Computed values

Crystal	Symmetry	Case	Method	Remark	γ_surf [J/m2]
HfZr2	P6/mmm	(11-22) surface	DFT-r2SCAN	-	1.91
orthorhombic MoZrSc2N4(101)	Pmmn	-	DFT-r2SCAN	-	2.24
trigonal Al2Os2FeSc(20-21)	P-3m1	-	DFT-r2SCAN	-	2.25
hexagonal Al3Zr5C(10-12)	P63/mcm	-	DFT-r2SCAN	-	1.89
Ba2LaBO5	I4/mcm	(213) surface	DFT-r2SCAN	perhaps lowered by a distortion	0.36
monoclinic BeNa2SiSe4(10-1)	Pc	-	DFT-r2SCAN	-	0.30
BaLa2O4	Cmcm	(130) surface	DFT-r2SCAN	-	0.64
rhombohedral Ta4Ca3O12F2(10-11)	R-3m	-	DFT-r2SCAN	-	1.21
Ca4Ga6O12(O2)	Fmm2	(311) surface	DFT-r2SCAN	may be polar	1.39
rhombohedral InOCl(01-15)	R3m	-	r2SCAN+rVV10	may be polar	0.67
cubic ordered Mg0.75Hg0.25Se(211)	Pm-3m	-	r2SCAN+rVV10	-	0.62
Ac2O2Te	I4/mmm	(001) surface, another cut	r2SCAN+rVV10	may be polar	1.70
tetragonal AuPd(112)	I41/amd	-	DFT-r2SCAN	-	1.25
trigonal IrNaSeS(0001)	P3m1	-	r2SCAN+rVV10	may be polar	0.79
triclinic ZrBr2(03-1)	P-1	-	r2SCAN+rVV10	perhaps lowered by a distortion	0.23
rhombohedral Rh9Y2Sr(11-26)	R-3m	-	DFT-r2SCAN	-	1.82